First-principles data

With DFT-PBEsol, we obtain for RuAl3 (space group Pmmn) a dimensionless electron–phonon coupling λ_el-ph of 0.501 and an electron mean free path λ (300 K) of 7.367 nm.